compound; symmetry; case; method; median mean free path of heat-carrying phonons [nm]; κ-weighted median phonon speed [km s⁻¹]; median lifetime of heat-carrying phonons [ps]
Cd3PCl3; P-3m1; at 300 K; r²SCAN+rVV10; 12; 1.5; 6.7
VSb₂Se₄; C2/m; at 300 K; r²SCAN+rVV10; 22; 1.7; 11
Ni₂ScTaO₆; R3; at 300 K; r²SCAN+U; 84; 3.3; 19
Th₂N₂S; P3̄m1; at 600 K; r²SCAN; 33; 2.3; 15
La₂CoInO₆; P2₁/c; at 300 K; r²SCAN+U; 50; 2.9; 12
KIn(CO₃)₂; R3̄; at 300 K; r²SCAN; 18; 2.7; 5.4
B20 RuGe; -; at 300 K; r²SCAN; 34; 2.8; 11
monoclinic CuNb₂O₆; P2₁/c; at 300 K; r²SCAN; 24; 2.7; 8.4
NaGe2VO6; C2/c; at 300 K; r²SCAN+U; 16; 3.2; 5.4
Sr4CaS5; I4/mmm; at 300 K; r²SCAN+rVV10; 47; 2.7; 17
Rb₃AuGe₄; Pmmn; at 300 K; r²SCAN; 15; 1.3; 9.4
ordered inverse spinel Zn₂SnO₄; P4₁22; at 600 K; r²SCAN; 73; 3.3; 19
BaAlSiH; P3m1; at 300 K; r²SCAN; 130; 2.9; 43
K₂CdAu₄S₄; Ibam; at 300 K; r²SCAN; 11; 0.97; 9.7
BaSr₂(PO₄)₂; R3̄m; at 300 K; r²SCAN; 11; 2.8; 3.3
Bi₄Ta₂O₁₁; P1̄; at 300 K; r²SCAN; 9.1; 1.7; 5.3
YOF; Pnma; at 300 K; r²SCAN; 15; 3.1; 5.2
VCl₃; P1̄; at 600 K; r²SCAN+U+rVV10; 11; 2.5; 3.7
InNbO₄; C2/m; at 600 K; r²SCAN; 13; 2.9; 3.4
1T-Gd₂CCl₂; P3̄m1; at 600 K; r²SCAN+rVV10; 20; 2.3; 6.3
Sc₂CrTeO₈; Cmmm; at 600 K; r²SCAN; 20; 4.1; 4.5
CaMg₂As₂; P3̄m1; at 600 K; r²SCAN; 13; 2.9; 4.3
K₆MgO₄; P6₃mc; at 300 K; r²SCAN; 23; 2.6; 7.9
Ca₃AlP₃; Pnma; at 300 K; r²SCAN; 16; 2.9; 5.2